Computed values

## Sr2Zn3Al5 in P-4m2, neutral Al vacancy (site 3 of 4), 30-atom cell
DFT-PBEsol results
remark: doubtful
N(E) within ~0.4 eV of EF: 0.390 states/eV per atom

## A15 PtMo3, As_Pt center, with 12.5% arsenic
DFT-PBEsol results
N(E) within ~0.4 eV of EF: 0.895 states/eV per atom